Calculated properties

| compound | space group | case | functional | result |
|---|---|---|---|---|
| ZrSn2S2Se4 | C2/m | sheet, 1-layer-thick film | mTASK | calculated band gap 1.19 eV |
| MoPt2 | Immm | (001)-oriented surface, t_film = 8.3 Å | DFT (r2SCAN) | mean nearest-neighbor separation 2.704 angstrom; extent of the slab's atomic coordinates along the surface normal 6.748 angstrom; separation of the closest pair of atoms 2.681 angstrom |